Simulation summary

According to r2SCAN+rVV10, PbLa2Cl8 [No. 12] has an electron effective mass at 25° from [10−1] of 5.3 m_e, an effective electron mass in the b direction of 7.9 m_e and an electron effective mass at 24° from [101] of 31 m_e. At the r2SCAN+rVV10 level, Tl2TaCl4F2 [No. 12] shows a volume of 24 Å³ per atom. According to r2SCAN + SOC, Cs2MgFe(CN)6 (cesium magnesium hexacyanoferrate(II)) [No. 225] has a bandgap (r2SCAN, SOC included) of 4.57 eV. At the r²SCAN level, Ba3Ca4Ag4 [No. 71] shows an absorption cross section per unit volume of a small sphere in water from 400 to 700 nm of 49 μm²/μm³ and an absorption cross section per unit volume of a small sphere in water from 700 to 1350 nm of 6.2 μm²/μm³. According to r2SCAN+rVV10, MoSAt [F-43m] has an electron effective mass of 0.54 m_e. According to r²SCAN, CsCaCuH4 [P21/m] has a volume of 16 Å³ per atom. At the r²SCAN level, ordered Ti3Ga0.5Al0.5 [No. 187] shows a Ti 3d contribution to N(E_F) in states per eV per Ti atom of 0.45, a Ga 4s contribution to N(E_F) in states per eV per Ga atom of 0.011, a Ga 4p contribution to N(E_F) in states per eV per Ga atom of 0.064 and an Al 3p contribution to N(E_F) in states per eV per Al atom of 0.085. At the r²SCAN level, BaIrCuZn [No. 160] shows a Bader partial charge averaged over Ba sites of 1.23 e, a Bader partial charge averaged over Ir sites of -1.24 e, a Bader partial charge averaged over Cu sites of -0.15 e and a Bader partial charge averaged over Zn sites of 0.16 e. According to r2SCAN+U, K2UWO6 [No. 139] has a U spin moment magnitude (with SOC) of 0.81 Bohr magnetons and a W spin moment magnitude (with SOC) of 0.38 Bohr magnetons. According to r2SCAN+U shifted to the HSE06 gap, CuCoTeO6 [Pc] has a computed blueshift of the absorption onset from the bandgap of 0.26 eV, a direct absorption edge (α = 10 μm⁻¹) of 2.44 eV, an α at 589 nm (direct transitions only) of 0.00 per μm and a theoretical maximum power conversion efficiency of a 0.5 μm thick solar cell from direct absorption of 15.3 %. At the r²SCAN level, HoWC2 [No. 62] shows a plasma frequency ω_p of 3.30 eV, an rms band velocity at the Fermi level of 4.44 ×10⁵ m/s, a figure of merit ρ_0λ of 21.6 ×10⁻¹⁶ Ω m², a minimum unscreened plasma frequency of 2.54 eV, a maximum Drude plasma frequency of 3.86 eV and a product of resistivity and electron mean free path along the most favourable axis of 16.9 ×10⁻¹⁶ Ω m². At the r²SCAN level, pure-silica chabazite (SiO2) [No. 166] shows a V_zz at the Si nucleus of -0.89 ×10²¹ V/m² and a Si-site field-gradient asymmetry parameter of 0.94.